DFT results

Li5Sc4Zr in P4/mmm / PET-OMAD-S (machine-learned potential) / energy of formation 0.25 eV per atom
Te4Ti5 in I4/m / hybrid DFT (HSE06) (remark: doubtful: it includes the strain energy of another functional's geometry) / energy of formation -0.76 eV per atom
Zn5S3Se2 in Cm / SevenNet-0 (machine-learned potential) / energy of formation -0.77 eV per atom
infinite-layer LaNiO2 / DFT (r2SCAN) (remark: doubtful) / energy of formation -2.49 eV per atom
V4WCr3N4 in Amm2 / WC (remark: doubtful: it includes the strain energy of another functional's geometry) / energy of formation -0.96 eV per atom
Ca3PbSe4 in I4/mmm / revTPSS (remark: doubtful: it includes the strain energy of another functional's geometry) / energy of formation -1.75 eV per atom
V2Rh3 in Immm / vdW-DF (remark: doubtful: it includes the strain energy of another functional's geometry) / energy of formation -0.30 eV per atom
InMgN in P4/nmm / DFT-LDA / energy of formation -0.57 eV per atom
ZrNbCN in P4/mmm / PET-OMat-S (machine-learned potential) / energy of formation -1.13 eV per atom
CrMn3Zr4 in P4/mmm / rMS-RPBEl (remark: doubtful: it includes the strain energy of another functional's geometry) / energy of formation 0.04 eV per atom
Co2Mg3Y2 in C2/m / DFT (r2SCAN) (remark: doubtful: it includes the strain energy of another functional's geometry) / energy of formation -0.04 eV per atom
KN2P in Fd-3m / PET-MAD-S 1.6+D3(BJ) (machine-learned potential) / energy of formation -0.80 eV per atom
AlCoPtTi in I-4m2 / SevenNet-0 (machine-learned potential) / energy of formation -0.83 eV per atom
Pb2SSe in P4/mmm / DFT (PBEsol) / energy of formation -0.53 eV per atom
RhCoAl2 in P4/mmm, P4/mmm order with 67% unlike pairs / DFT (r2SCAN) (remark: doubtful: it includes the strain energy of another functional's geometry) / energy of formation -0.86 eV per atom
CaCoH6Na in F-43m / DFT (PBEsol) / energy of formation -0.46 eV per atom
AuMo2 in I4/mmm / DFT (r2SCAN) / energy of formation 0.28 eV per atom
Ag5Ba in P6/mmm / DFT (PBEsol) / energy of formation -0.15 eV per atom
IrO8SSe in Cm / r2SCAN+D3(BJ) / energy of formation -0.82 eV per atom
Au4Rh in Immm / rVV10 (remark: doubtful: it includes the strain energy of another functional's geometry) / energy of formation 0.13 eV per atom
Co9ZnGa2 in P4/mmm / DFT (PBEsol) / energy of formation -0.02 eV per atom
GeTe3 in P4/mmm / DFT-LDA / energy of formation 0.02 eV per atom
H5KRb4 in R-3m / TPSS (remark: doubtful: it includes the strain energy of another functional's geometry) / energy of formation -0.20 eV per atom
BaNiPb2 in Cmcm / hybrid DFT (HSE06) / energy of formation -0.36 eV per atom
GaPdPtZn in P4mm / vdW-DF2 / energy of formation -0.40 eV per atom
C4N5S3 in P-1 / vdW-DF2 (remark: doubtful: it includes the strain energy of another functional's geometry) / energy of formation 0.32 eV per atom
AgCo2Cu4Ni in Pmm2 / DFT (PBEsol) / energy of formation 0.17 eV per atom
MgS2Te2Zn3 in R3m / DFT (PBEsol) / energy of formation -0.61 eV per atom
orthorhombic CsPbBr3 in Pnma / WC (remark: doubtful: it includes the strain energy of another functional's geometry) / energy of formation -1.41 eV per atom
Ir2PdSi2 in P-3m1 / RPA@r2SCAN (remark: doubtful: it includes the strain energy of another functional's geometry) / energy of formation -0.48 eV per atom
Pb2Zn3S4Se in R3m / DFT-LDA (remark: doubtful: it includes the strain energy of another functional's geometry) / energy of formation -0.63 eV per atom
SSc2Si in R-3m / SCAN+rVV10 / energy of formation -1.45 eV per atom